Simulation summary

At the r2SCAN molecular dynamics level, the recoil ejection of TiF from the surface of initially bare TiN(100), then modified (added F: 2.8 per nm²) (kick along the outward normal to the group TiF as a whole, which has 5 Ti-N bonds to the surface and whose Ti lies 1.82 Å below the highest atom, 0.71 nm² cell at 0 K, one trajectory after a recoil of 8.526 eV) shows a vertical displacement of TiF at 153.4 fs of 3.52 Å.